Simulation summary

1. LaV3O6 (C2/m): r2SCAN+U net magnetization 0.0 μ_B/atom
2. Ti2RuCu2 (I4/mmm): LDA E_form -0.4 eV/atom
3. La2In3N5 (R-3m): r2SCAN net magnetization 0.0 μ_B/atom
4. ZrNiAg2 (Pmmn): r2SCAN volume 17 Å³/atom
5. CoAlO3 (Fddd), non-spin-polarized: r2SCAN+U density ρ 4.91 g/cm^3
6. Ba3Sn3N4 (P1): r2SCAN net magnetization 0.0 μ_B/atom
7. Sr2Mg3O5 (Cmcm): r2SCAN volume 13 Å³/atom
8. LiCaFeN2 (P3m1), (11-20) surface: r2SCAN ionization potential 2.9 eV
9. BiV2O5 (P21/c): r2SCAN+U largest atomic magnetic moment 1.44 μB, magnetic polarization J 0.00 T, lowest energy among non-FM spin configurations, referenced to FM -14 meV per magnetic atom
10. calcite-type AlBO3 (R-3c): r2SCAN density ρ 3.61 g/cm^3, energy relative to the most stable decomposition products 2 meV atom⁻¹, cohesive energy of the solid 6.60 eV/atom
11. Sr2Fe3PoO6 (Fmm2): r2SCAN largest atomic magnetic moment 3.50 μB, magnetic polarization J 0.00 T, lowest energy among non-FM spin configurations, referenced to FM -445 meV per magnetic atom
12. Hf2Ti3Co8Sn3 (Pm-3m): r2SCAN net magnetization 0.5 μ_B/atom
13. BaMn2O3 (Fdd2): r2SCAN net magnetization 0.0 μ_B/atom
14. Ti9Mn9Al2 (P42/m): PBEsol incompressibility 173 GPa
15. CaV2O5 (Pmmn): r2SCAN+U net magnetization 0.0 μ_B/atom
16. GaNbSbO5 (P-1): r2SCAN+rVV10 volume 12 Å³/atom